{"formula": "BaTcO3", "sg": "No. 221", "xc": "PBEsol", "density [g/cm^3]": 7.40, "E_compound − E_competing phases [meV/atom]": 11}
{"formula": "BaZnAs2O5", "sg": "No. 15", "xc": "r2SCAN", "density [g/cm^3]": 4.64, "atomization energy per atom [eV atom⁻¹]": 4.49}
{"formula": "Mn2Co3Ga3", "sg": "Fmmm", "xc": "r2SCAN", "density [g/cm^3]": 8.01, "atomization energy per atom [eV atom⁻¹]": 3.81, "density of states at the Fermi energy [per eV per atom]": 0.448}
{"formula": "Hf9Zn7", "sg": "Pm-3m", "xc": "r2SCAN", "density [g/cm^3]": 11.74, "E_compound − E_competing phases [meV/atom]": 75, "atomization energy per atom [eV atom⁻¹]": 4.38, "density of states at the Fermi energy [per eV per atom]": 0.63}
{"formula": "NiCoScF7", "sg": "No. 18", "xc": "r²SCAN+U", "density [g/cm^3]": 4.03, "E_compound − E_competing phases [meV/atom]": 19}
{"formula": "LiMgZnAlTe4", "sg": "I-4", "xc": "r²SCAN+rVV10", "density [g/cm^3]": 4.39, "atomization energy per atom [eV atom⁻¹]": 3.14}
{"formula": "Sr2InAlO5", "sg": "P21/c", "xc": "r2SCAN", "density [g/cm^3]": 5.20, "E_compound − E_competing phases [meV/atom]": 16, "atomization energy per atom [eV atom⁻¹]": 5.46}
{"formula": "Bi", "sg": "No. 164", "xc": "r²SCAN+rVV10", "density [g/cm^3]": 9.09, "E_compound − E_competing phases [meV/atom]": 60, "atomization energy per atom [eV atom⁻¹]": 2.46, "density of states at the Fermi energy [per eV per atom]": 0.19, "experiment": "Bi (R-3m): cohesive energy = 209.6 kJ/mol (enthalpy of atomisation); Bi (rhombohedral, R-3m): density = 9.807 g/cm³ (299 K)"}
{"formula": "PtTiTe4", "sg": "No. 164", "xc": "r2SCAN", "density [g/cm^3]": 7.45, "atomization energy per atom [eV atom⁻¹]": 3.86, "density of states at the Fermi energy [per eV per atom]": 0.309}
{"formula": "Sr2YMnO5", "sg": "No. 129", "xc": "r²SCAN+U", "density [g/cm^3]": 5.24, "E_compound − E_competing phases [meV/atom]": 56}
{"formula": "Sn3O2", "sg": "No. 166", "xc": "r²SCAN+rVV10", "density [g/cm^3]": 6.43, "E_compound − E_competing phases [meV/atom]": 268, "atomization energy per atom [eV atom⁻¹]": 4.12, "density of states at the Fermi energy [per eV per atom]": 0.14}
{"formula": "FeTaNb2O6F6", "sg": "No. 148", "xc": "r²SCAN+U+rVV10", "density [g/cm^3]": 4.85}
{"formula": "KYGe", "sg": "No. 62", "xc": "r2SCAN", "density [g/cm^3]": 3.67, "E_compound − E_competing phases [meV/atom]": 173, "atomization energy per atom [eV atom⁻¹]": 3.43}
{"formula": "CrCoIrPdPtZn3", "sg": "P4/nmm", "xc": "r2SCAN", "density [g/cm^3]": 12.26, "E_compound − E_competing phases [meV/atom]": 72, "atomization energy per atom [eV atom⁻¹]": 4.02, "density of states at the Fermi energy [per eV per atom]": 0.38}
{"formula": "Co2RhSi", "sg": "No. 164", "xc": "r2SCAN", "density [g/cm^3]": 8.41, "E_compound − E_competing phases [meV/atom]": 48, "atomization energy per atom [eV atom⁻¹]": 5.28, "density of states at the Fermi energy [per eV per atom]": 0.46}
{"formula": "Ag3ZrNbS5", "sg": "No. 2", "xc": "r²SCAN+rVV10", "density [g/cm^3]": 5.58, "E_compound − E_competing phases [meV/atom]": 15, "atomization energy per atom [eV atom⁻¹]": 4.70, "density of states at the Fermi energy [per eV per atom]": 0.07}
{"formula": "Bi3Fe2SbO10", "sg": "No. 4", "xc": "r²SCAN+U+rVV10", "density [g/cm^3]": 8.37}
{"formula": "CuTi2MoO6", "sg": "No. 2", "xc": "r²SCAN+U", "density [g/cm^3]": 5.08, "E_compound − E_competing phases [meV/atom]": 91}
{"formula": "NiHfS3", "sg": "No. 63", "xc": "r²SCAN+rVV10", "density [g/cm^3]": 5.67, "E_compound − E_competing phases [meV/atom]": 221, "atomization energy per atom [eV atom⁻¹]": 5.23}
{"formula": "Li2SrCr2Se5", "sg": "No. 12", "xc": "r2SCAN", "density [g/cm^3]": 4.75, "E_compound − E_competing phases [meV/atom]": 87, "atomization energy per atom [eV atom⁻¹]": 3.74}
{"formula": "PtGaAlO5", "sg": "No. 13", "xc": "r2SCAN", "density [g/cm^3]": 7.74, "atomization energy per atom [eV atom⁻¹]": 5.19}
{"formula": "Cu3AsP", "sg": "No. 107", "xc": "r²SCAN+rVV10", "density [g/cm^3]": 6.60, "E_compound − E_competing phases [meV/atom]": 109, "atomization energy per atom [eV atom⁻¹]": 3.76, "density of states at the Fermi energy [per eV per atom]": 0.32}
{"formula": "MnGa", "sg": "No. 141", "xc": "r2SCAN", "density [g/cm^3]": 7.35, "atomization energy per atom [eV atom⁻¹]": 3.24, "density of states at the Fermi energy [per eV per atom]": 0.297}
{"formula": "La2SbO5", "sg": "No. 62", "xc": "r²SCAN+rVV10", "density [g/cm^3]": 6.53, "E_compound − E_competing phases [meV/atom]": 28, "atomization energy per atom [eV atom⁻¹]": 6.22}
{"formula": "Ni3MoO6", "sg": "No. 2", "xc": "r²SCAN+U", "density [g/cm^3]": 5.98, "E_compound − E_competing phases [meV/atom]": 36}
{"formula": "Mn2AsTe", "sg": "I4/mmm", "xc": "r2SCAN", "density [g/cm^3]": 4.80, "atomization energy per atom [eV atom⁻¹]": 3.34}
{"formula": "TlRhO3", "sg": "Pnma", "xc": "r2SCAN", "density [g/cm^3]": 10.10, "E_compound − E_competing phases [meV/atom]": 58, "atomization energy per atom [eV atom⁻¹]": 4.03, "density of states at the Fermi energy [per eV per atom]": 0.06}
{"formula": "double perovskite Ba2MnWO6", "sg": "Fm-3m", "xc": "r²SCAN+U", "density [g/cm^3]": 7.28, "E_compound − E_competing phases [meV/atom]": -59}
{"formula": "CaTcO3", "sg": "Pnma", "xc": "r2SCAN", "density [g/cm^3]": 5.33, "atomization energy per atom [eV atom⁻¹]": 5.81}
{"formula": "In5As4P", "sg": "No. 160", "xc": "r²SCAN+rVV10", "density [g/cm^3]": 5.45, "E_compound − E_competing phases [meV/atom]": 4, "atomization energy per atom [eV atom⁻¹]": 3.26}
{"formula": "La3Y2Si5", "sg": "No. 12", "xc": "r2SCAN", "density [g/cm^3]": 5.01, "E_compound − E_competing phases [meV/atom]": 7, "atomization energy per atom [eV atom⁻¹]": 5.18, "density of states at the Fermi energy [per eV per atom]": 0.62}
{"formula": "GdIn2O4", "sg": "No. 164", "xc": "r2SCAN", "density [g/cm^3]": 7.16, "E_compound − E_competing phases [meV/atom]": 57, "atomization energy per atom [eV atom⁻¹]": 5.26, "density of states at the Fermi energy [per eV per atom]": 0.04}